According to rev-vdW-DF2, an ordered monolayer of the carboxylic acid C19H38O2 (R-COOH → RCOO* + ½ H2, R = octadecyl) on unmodified copper (111) (Γ = 3.64 molecules nm⁻², 1/cell) (remark: this kind of calculation missed its lab check) has a molecular layer thickness, taken as the vertical distance from the uncoated surface's top atom to the layer's top atom, H not counted of 16.9 angstrom.